Calculated properties

| compound | case | method | remark | segregation energy from the ninth atomic layer to the top atomic layer, with that site's H gone to the gas as ½ H2 (negative if favourable) [eV] |
|---|---|---|---|---|
| Si(001)-2x1:H | neutral Te atom on Si's site, 2.36 nm² cell | r²SCAN+rVV10 | this method missed its lab check | -1.55 |